Q: What does rev-vdW-DF2 give for one Se adatom on the S-terminated face of free-standing Janus WSSe monolayer (2H phase) (remark: not checked against measurements)?
A: The binding energy of the free neutral atom to the sheet (positive if bound) is 1.49 eV.

Task: estimate the hybrid DFT (HSE06) result for bismuth adatom on a free-standing trigonal-prismatic (2H) MoS$_2$ monolayer (remark: lacks dispersion, which matters here; not checked against measurements).
Answer: binding energy of the free neutral atom to the sheet (positive if bound) 0.05 eV

Q: What does hybrid DFT (HSE06) give for sodium adatom on a free-standing trigonal-prismatic (2H) WS$_2$ monolayer (remark: depends on the cell's size; not checked against measurements)?
A: The binding energy of the free neutral atom to the sheet (positive if bound) is 0.80 eV.

Q: What does hybrid DFT (HSE06) give for freestanding 1T-PtSe$_2$ monolayer with one H adatom (remark: not checked against measurements)?
A: The binding energy of the free neutral atom to the sheet (positive if bound) is 1.34 eV.

Q: What does r²SCAN+rVV10 give for Al_ad on free-standing ML phosphorene (remark: not checked against measurements)?
A: The binding energy of the free neutral atom to the sheet (positive if bound) is 2.12 eV.

Q: What does rev-vdW-DF2 give for an adatom of Sb on free-standing monolayer 2H-MoTe2 (remark: not checked against measurements)?
A: The binding energy of the free neutral atom to the sheet (positive if bound) is 0.58 eV.

Q: What does r²SCAN+rVV10 give for interstitial Te inside the layer in free-standing monolayer 2H-WTe2 (remark: the same atoms are lower as another defect; not checked against measurements)?
A: The binding energy of the free neutral atom to the sheet (positive if bound) is -1.05 eV.

Task: estimate the hybrid DFT (HSE06) result for the Ni adatom defect in free-standing monolayer InSe (remark: the same atoms are lower as another defect; not checked against measurements).
Answer: binding energy of the free neutral atom to the sheet (positive if bound) 1.44 eV

Task: estimate the rev-vdW-DF2 result for Fe interstitial inside the layer of free-standing monolayer 2H-MoSe$_2$ (remark: the same atoms are lower as another defect; not checked against measurements).
Answer: binding energy of the free neutral atom to the sheet (positive if bound) 1.72 eV

Q: What does hybrid DFT (HSE06) give for the Sn-adatom defect on free-standing monolayer SnSe in the puckered phase (remark: not checked against measurements)?
A: The binding energy of the free neutral atom to the sheet (positive if bound) is 1.60 eV.

Task: estimate the rev-vdW-DF2 result for an adatom of H on free-standing monolayer WSe2 (2H) under 4% biaxial tension (remark: depends on the cell's size; the same atoms are lower as another defect; not checked against measurements).
Answer: binding energy of the free neutral atom to the sheet (positive if bound) 0.80 eV

Q: What does rev-vdW-DF2 give for interstitial Se inside the layer of free-standing monolayer GaSe (remark: not checked against measurements)?
A: The binding energy of the free neutral atom to the sheet (positive if bound) is 2.15 eV.